Simulation summary

crystal & system & functional & remark & surface deformation energy [eV] & E(adsorbate in adsorbed geometry) − E(relaxed free adsorbate) [eV] & interaction energy between the deformed adsorbate and the deformed surface [eV] & nonlocal correlation contribution to the adsorption energy (dispersion) [eV] \\
\hline
iPrOH adsorbed on amorphous SiO2 with 2.1 OSiMe3 and 2.1 OH per nm² & coverage 0.69 × 10¹⁴ cm⁻², molecular state & r2SCAN+rVV10 & distant slab atoms move, so it may depend on the cell's size; one small patch, and a learned potential made the glass; the surface is metastable, as it has a lower form & 0.19 & 0.02 & -1.06 & -0.32 \\